DFT results

[DFT (r2SCAN)] c-boron nitride, Ag interstitial defect (Ag_i): minimum Ag–N interatomic distance in charge state +2 = 1.84 Å